First-principles data

ordered Sr0.5Ca0.5BiO3 (space group R3, No. 146); HSE06 (remark: doubtful: the cell and its end members may not have kept one structure); SrBiO3–CaBiO3 mixing energy (R-3 endmembers as reference) 3.952 meV per atom